With PBEsol on HSE06 geometries, we obtain for Cr on Si's site in 3C-SiC in F-43m (3C polytype, charge +1, spin 1/2, about D2d symmetry, nucleus: Si with 4 C at 1.88 to 1.89 Å, 4.36 Å from the atom with the most spin, mean of 4 alike) (remark: the isotropic part lacks core polarization) a Fermi-contact hyperfine coupling a for silicon-29 of -1.12 MHz and a b(²⁹Si) (A∥ = a + 2b) of -0.24 MHz.